First-principles data

MnPdP in P6̄2m, #189, Hᵢ⁰, 27 atoms per supercell, pure elements as reference / DFT-r2SCAN (remark: doubtful) / formation energy 0.84 eV
NbTi₃O₈ in Pmm2, #25, Tiᵢ⁰, 24 atoms per supercell, pure elements as reference / DFT-HSE06 (remark: doubtful: it includes the strain energy of another functional's geometry) / formation energy 1.83 eV
KTaO3 in Pm-3m, neutral O interstitial, 40-atom cell, from the pure elements / MACE-MPA-0 (machine-learned potential) / formation energy 1.95 eV
SnGe₂Si₃N₈ in Imm2, #44, v_Si⁰ (4-fold site), 28 atoms per supercell, pure elements as reference / DFT-HSE06 (remark: doubtful: it includes the strain energy of another functional's geometry) / formation energy 8.35 eV
Ca₄RhAg₃ in R3̄m, #166, Caᵢ⁰, 32 atoms per supercell, pure elements as reference / r2SCAN+D3(BJ)-ATM (remark: doubtful) / formation energy 2.49 eV
WMoSiGe3 in Cm, neutral W vacancy, 36-atom cell, from the pure elements / rMS-RPBEl (remark: doubtful: it includes the strain energy of another functional's geometry) / formation energy 1.93 eV
VFe₄Au in F4̄3m, #216, Va_Fe⁰, 24 atoms per supercell, pure elements as reference / DFT-PBEsol (remark: doubtful) / formation energy 1.70 eV
Ba3ZrTi2O9 in P-3m1, neutral Ti vacancy, 30-atom cell, from the pure elements / DFT-r2SCAN / formation energy 16.18 eV
SrLaAg₂Ge₂ in P3̄m1, #164, v_Ag⁰, 24 atoms per supercell, pure elements as reference / r2SCAN+SOC (remark: doubtful: it includes the strain energy of another functional's geometry) / formation energy 1.06 eV
In₇P₄As₃ in Cm, #8, As_In⁰ (site 4 of 7), 42 atoms per supercell, pure elements as reference / DFT-PBEsol (remark: doubtful) / formation energy 1.55 eV
YPd₃Al₂ in P6₃/mmc, #194, v_Pd⁰ (4-fold site), 36 atoms per supercell, pure elements as reference / DFT-r2SCAN / formation energy 2.17 eV
Cs₂MgPb in Cmcm, #63, Heᵢ⁰, 32 atoms per supercell, pure elements as reference / r2SCAN+SOC (remark: doubtful: it includes the strain energy of another functional's geometry) / formation energy 0.47 eV
Ta₂WMo in F4̄3m, #216, v_Mo⁰, 32 atoms per supercell, pure elements as reference / rSCAN (remark: doubtful: it includes the strain energy of another functional's geometry) / formation energy 4.55 eV
Ti₇Co₃ in P6₃mc, #186, Hᵢ⁰, titanium-rich, 40 atoms/cell / mBEEF (remark: doubtful: it includes the strain energy of another functional's geometry) / formation energy -0.27 eV
RhCo₆Ni₂Al₃ in Fmmm, #69, Nᵢ⁰, 36 atoms per supercell, pure elements as reference / DFT-r2SCAN (remark: doubtful: the cells may differ in a second way, such as a distortion that only some of them made, so their differences needn't come from the stated change) / formation energy 0.31 eV
Y₂Sn₃Sb in I4₁/amd, #141, Y_Sn⁰ (12-fold site), 24 atoms per supercell, pure elements as reference / PET-MAD-S 1.6 (machine-learned potential) / formation energy 0.65 eV